Computed values

near-interface Si dangling bond with three C neighbours in SiO2 on the polar 4H-SiC surfaces, 0.8 Å into the 4H-SiC from interface 1, the Si face, (0001), of 4H-SiC against SiO2, total charge 0, reaction: Si-H → bare Si + H in a nearby bond by HISS (remark: one path at one site in one model; the bonds that change differ from those named; an end point may not be fully relaxed; the reactants have a lower arrangement; the same calculation in HSE06 missed its lab check) => energy of the initial state relative to the neutral passivated site alone 0.07 eV